Calculated properties

## nickel palladium silicide (NiPdSi) (F$\bar{4}$3m, no. 216), (1 1 0) surface plane, 5.9 Å film
PBEsol results
remark: doubtful: it includes the strain energy of another functional's geometry
surface energy: 1.48 J/m²

## LuAuSn (F-43m), (110) surface, 11.6 Å film
PET-MAD-S 1.6 (machine-learned potential) results
surface energy: 1.37 J/m²

## intermetallic PtCu$_2$(11$\bar{2}$0) (P$\bar{3}$m1, no. 164), 6.7 Å film
BLYP results
remark: doubtful: it includes the strain energy of another functional's geometry
surface energy: 1.15 J/m²

## calcium metatantalate (CaTa$_2$O$_6$) (P4$_2$/mnm, no. 136), (1 0 0) surface plane, 9.8 Å film
PET-OMAD-S+D3(BJ) (machine-learned potential) results
surface energy: 1.28 J/m²